Computed values

compound  space group  case  theory  remark  result  expt.
ordered Si$_{0.5}$Ge$_{0.5}$O$_2$ (110)  C222$_1$  film 5.0 angstroms in thickness  PBEsol  -  mean distance to the nearest neighbour 1.672 Å; distance between the film's outermost nuclei 2.375 Å; shortest distance between two atoms 1.637 Å  -
SnBiSbTe4  -  sheet  PBE  -  theoretical band gap 0.24 eV  -
germanium (Ge)  -  -  revPBE  -  density of states within about 0.4 eV of the Fermi level 0.029 states/eV per atom  -
Pt$_2$Ni$_3$ (001)  C2/m  film 12.4 angstroms in thickness  MEAM (force field)  -  surface energy 2.04 J/m²  -
TaSn$_2$S$_5$Se  Cm  2D sheet, 2 monolayers  PBE  -  work function 5.71 eV  -
In2S3  R-3c  (10-11) surface, 11.0 Å film  PBE+D3  doubtful: it includes the strain energy of another functional's geometry  surface energy 0.46 J/m²  -
chromium dioxide (CrO$_2$)  -  (001) thin film, thickness ≈ 7 Å  PBEsol  -  lattice constant a 6.218 Å; lattice constant b 6.218 Å; mean distance to the nearest neighbour 1.776 Å; height between the outermost atoms 6.238 Å  -
Be2Cd3S4Te  I-4m2  (100) surface, 7.7 Å film  PBE+D3(BJ)  -  ionization potential 4.38 eV  -
IrRhO4  Cmmm  -  RPBE  -  volume 11.0 Å³ per atom  -
ordered Ba$_{0.5}$Ca$_{0.5}$ZrO$_3$  Fm$\bar{3}$m  -  MACE-MPA-0+D3(BJ) (machine-learned potential)  -  elastic Debye temperature 557.0 K  -
CrHf$_2$CN$_2$  P3m1  -  revPBE  -  density of states within about 0.4 eV of the Fermi level 0.184 states/eV per atom; spin polarisation near the Fermi level -40.30 %; largest spin moment on one atom 2.162 μB  -
silica (SiO$_2$)  Pna2$_1$  (010) face, film 14.1 angstroms in thickness  PBE  doubtful: it includes the strain energy of another functional's geometry  surface energy 1.92 J/m²  SiO2 (amorphous): mean surface energy = 0.259 J/m² (296 K, heat of solution)